SiMe3(NEt2) adsorbed on TiN(111), with a full layer of O in the places of the next N, and H on one O in three (molecularly adsorbed at 1.08 per nm²) was studied in vdW-DF2 (remark: not checked against measurements; an idealized termination), where its adsorption energy (negative if bound) equals -0.97 eV.
InMe3 adsorbed on hydroxylated anatase TiO2(001), with 4.7 terminal OH per nm² (molecularly adsorbed at 0.78 per nm²) was studied in RPA@PBEsol//r2SCAN+rVV10 (remark: not checked against measurements; the real surface's reconstruction is left out), where its adsorption energy (negative if bound) equals -0.81 eV.